With r²SCAN+rVV10, we obtain for chalcopyrite ZnSiAs2 [I-42d] a volumetric mass density of 4.75 g/cm³, an energy above the convex hull of competing phases of -111 meV per atom and a cohesive energy of 3.42 eV/atom. In experiments on it, the density is 4.7 g/cm³ (chalcopyrite).

Calculations on the La₂ZnSnO₆(011) surface [P2₁/c, monoclinic] with DFT-r2SCAN yield an E_surf of 1.2 J m-2.

With r²SCAN+rVV10, we obtain for Zr₆BeAl₃C₈ [Pm, monoclinic] a calculated E_gap of 0.0 eV.

Calculations on CsRbMgCd₂Te₄ [Ima2, orthorhombic] with r²SCAN+rVV10 yield a shear modulus G of 10 GPa and a Young's modulus of elasticity of 25 GPa.

With DFT-r2SCAN, we obtain for BaOsIrB2 [Fdd2] a net spin moment of 0.0 μB/atom.

Calculations on Sc3AlO [Pm-3m] with DFT-r2SCAN yield a shear modulus G of 70 GPa and a Young's modulus of elasticity of 174 GPa.

With r²SCAN+U, we obtain for Bi₂Mn₂O₇ [I4̄2d, tetragonal] a maximum atomic magnetic moment μ_max of 2.67 Bohr magnetons, a saturation magnetization of 0.00 T and an energetic preference for ferromagnetism over the lowest-lying alternative ordering of -4 meV per magnetic atom.

With DFT-HSE06, we obtain for Ba₈Bi₃C₆H₆Te₃I₄F₁₅ [P3, trigonal] a calculated E_gap of 1.8 eV.

Calculations on Si₄BC₄P [R3m, rhombohedral] with DFT-r2SCAN yield a net spin moment of 0.0 μB/atom.

Calculations on Bi₂FeGaO₆ [P1, triclinic] with r²SCAN+U yield a maximum atomic magnetic moment μ_max of 3.77 Bohr magnetons, a saturation magnetization of 0.00 T and an energetic preference for ferromagnetism over the lowest-lying alternative ordering of -78 meV per magnetic atom.

With DFT-r2SCAN, we obtain for NbZn2Al [P4/mmm] a net spin moment of 0.0 μB/atom.

With r²SCAN+U+rVV10, we obtain for NbMoF₈ [Cmmm, orthorhombic] a shear modulus G of 41 GPa and a Young's modulus of elasticity of 103 GPa.

With DFT-r2SCAN, we obtain for LaMo₂Si₂C [P4/mmm, tetragonal] a compression modulus of 174 GPa.

Calculations on La3AlTe6 [Cmc21] (temperature: 900, bands: hse06, carriers: holes, doping: 19) with r²SCAN's bands fitted to HSE06's (with spin-orbit coupling) yield an electronic band gap used (HSE06 hybrid functional, spin-orbit effects included) of 1.63 eV.

With DFT-r2SCAN, we obtain for Hf₃Si [P4₂/n, tetragonal] a net spin moment of 0.0 μB/atom.

With DFT-r2SCAN, we obtain for LiBaAgSiTe₄ [I4̄, tetragonal] a formation energy of -0.8 eV/atom.

Calculations on the Bi₃O₃S(112̄6) surface [R3̄, rhombohedral] with DFT-r2SCAN yield a work function Φ of 3.3 eV.

Calculations on MgNiO₂ [P4/nmm, tetragonal] with Boltzmann equation in r²SCAN+U (remark: without scattering by spins) yield a r2SCAN+U Boltzmann-transport phonon thermal conductivity anisotropy factor (highest/lowest direction) at T = 300 K of 1.55, a lattice thermal conductivity along the least conductive direction at 300 K (BTE, r2SCAN+U) of 22.82 W/mK and a κ_l,avg at T = 300 K from r²SCAN+U of 31.2 W/mK.

With DFT-r2SCAN, we obtain for V5Si3 [P63/mcm] (remark: the magnetic order is undecided) a maximum atomic magnetic moment μ_max of 0.73 Bohr magnetons, a saturation magnetization of 0.21 T and a Fermi-level spin polarization magnitude of 3 %.

With DFT-r2SCAN, we obtain for the (11-20) surface of BeO [P63mc] a valence band maximum below the vacuum level of 7.6 eV.

With Boltzmann equation in r²SCAN, we obtain for iseite (Mn₂Mo₃O₈) (temperature: 300) an average phonon broadening relative to mode frequency at 300 K from the BTE with the r2SCAN functional of 1.23 % and a relative coherence contribution to the lattice thermal conductivity at 300 K (BTE, r2SCAN) of 3.00 %.

Calculations on Hg₈S [P6̄2m, hexagonal] with r²SCAN+rVV10 yield a cell volume per atom of 24 A^3/atom.

With G₀W₀@r²SCAN, we obtain for rock-salt LuBi [Fm-3m] a τ_e at 2 eV (G₀W₀) of 14.7 fs, a G0W0 electron inelastic mean free path at 2 eV of 10.1 nm, a G0W0 electron inelastic mean free path at 5 eV of 1.8 nm, a G0W0 hole lifetime at 2 eV of 14.8 fs and a G0W0 hole inelastic mean free path at 2 eV of 6.4 nm.

With r²SCAN+rVV10, we obtain for K₃AgAl₄O₈ [P2₁, monoclinic] a volumetric mass density of 3.47 g/cm³, an energy above the convex hull of competing phases of 37 meV per atom and a cohesive energy of 5.39 eV/atom.

With r²SCAN+U, we obtain for rhodium orthovanadate [P4̄2₁m, tetragonal] (NM calculation) a volumetric mass density of 5.99 g/cm³.

Calculations on Cs2Tl8Al10HfGe9O40 [P-4] with DFT-HSE06 yield a calculated E_gap of 4.8 eV.

With DFT-r2SCAN, we obtain for the CaTa₃ON₅(110) surface [Cmcm, orthorhombic] a valence band maximum below the vacuum level of 5.0 eV.

With Boltzmann equation in r²SCAN+rVV10, we obtain for Zn2SnGeN4 [I-42m] (temperature: 300) an isotropically averaged lattice contribution to the thermal conductivity at 300 K (vdW-corrected r2SCAN) of 50.8 W/mK, a smallest principal value of the lattice thermal conductivity tensor at 300 K from the Boltzmann transport equation with r²SCAN of 48.07 W/mK, a κ_L,max/κ_L,min at 300 K (r2SCAN, BTE) of 1.09, an average phonon broadening relative to mode frequency at 300 K from the BTE with the r2SCAN functional of 0.42 % and a relative coherence contribution to the lattice thermal conductivity at 300 K (BTE, r2SCAN) of 0.34 %.

With r²SCAN+rVV10, we obtain for the (001) surface of Ga7AlSb4As4 [Pm] an E_surf of 0.7 J m-2.

Calculations on TlSbO₂ [Cc, monoclinic] with DFT-r2SCAN yield a cell volume per atom of 21 A^3/atom.

Calculations on SrAlSn [P3m1, trigonal] with DFT-r2SCAN yield a shear modulus G of 30 GPa and a Young's modulus of elasticity of 73 GPa.

With DFT-r2SCAN, we obtain for Ni₄AlSi₃ [R3, rhombohedral] a volumetric mass density of 6.40 g/cm³, an energy above the convex hull of competing phases of 39 meV per atom, a cohesive energy of 5.01 eV/atom and an electronic density of states at the Fermi level N(E_F) of 0.24 per eV per atom.